Q: What does transition-state theory on optB88-vdW//r2SCAN+rVV10 give for the reaction Mo(CO)6 → Mo(CO)5* + CO on dehydrated amorphous SiO2 with 1.4 free OH groups per nm² and strained, exposed Si atoms (1.45 nm² cell, gas at 10 Pa) (remark: not checked against measurements; one patch of a glass that a learned potential made; the slab has a lower form)?
A: The Arrhenius activation energy for desorption of the gaseous product at 250 °C is 0.28 eV and the log10 of the desorption rate constant of the gaseous product in s⁻¹ at 250 °C is 12.4.

Task: estimate the transition-state theory on r2SCAN+rVV10 result for the reaction N-H* + HfCp2Cl2 → N-Hf(C5H5)2Cl* + HCl (HfCp2Cl2 = dichlorobis(cyclopentadienyl)hafnium) on amorphous Si3N4 with surface densities of 4.3 NH2 and 4.3 NH per nm² (1.16 nm² cell, gas at 10 Pa) (remark: not checked against measurements; its edge-sharing tetrahedra may be unusually reactive; one patch of a glass that a learned potential made; the adsorbed by-product has given its proton to another atom; the slab has a lower form).
Answer: Arrhenius activation energy for desorption of the gaseous product at 250 °C 1.16 eV, log10 of the frequency factor for desorption of the gaseous product in s⁻¹ at 250 °C 16.6 and log10 of the desorption rate constant of the gaseous product in s⁻¹ at 250 °C 5.4